Calculated properties

Task: estimate the r2SCAN+rVV10//rev-vdW-DF2 result for the reaction MoH2Cp2(g) + 5 SiH2I2(g) → MoSi2(s) + 2 cyclo[CH(SiI3)CHCHCHCH](g) + SiI4(g) + 6 H2(g) (remark: this method missed its lab check, putting depositions too far uphill).
Answer: electronic reaction energy ΔE_r -1.76 eV, reaction Gibbs energy at 200 °C with all gaseous species at partial pressures of 1 bar -3.13 eV, reaction Gibbs energy at 300 °C with all gaseous species at partial pressures of 1 bar -3.38 eV and reaction Gibbs energy at 400 °C with all gaseous species at partial pressures of 1 bar -3.64 eV

Q: What does optB88-vdW//rev-vdW-DF2 give for Ru deposition via RuF₅(g) + 5/6 Al(CH₃)₃(g) → Ru(s) + 5/6 AlF₃(g) + 5/2 CH₃F(g) (remark: this method missed its lab check, putting depositions too far uphill)?
A: The electronic reaction energy ΔE_r is -6.24 eV, the reaction Gibbs energy at 200 °C with all gaseous species at partial pressures of 1 bar is -6.80 eV, the reaction Gibbs energy at 300 °C with all gaseous species at partial pressures of 1 bar is -6.94 eV and the reaction Gibbs energy at 400 °C with all gaseous species at partial pressures of 1 bar is -7.06 eV.